Calculated properties

bare W(110) slab, surface W atom (bonded to 10 W, and to C and Mo of the adsorbate; level with the adsorbate-free surface's top heavy atom; one of 3 alike) beside reacted Mo(CO)6 (split into C5MoO5 (on W) and CO (on W)), coverage 0.88 × 10¹⁴ cm⁻² by r2SCAN on r2SCAN+rVV10 geometries (remark: other products may be lower) => Bader atomic charge q(W) in the electronic ground state 0.20 e, Bader charge of W with the core hole (hole charge included) -0.41 e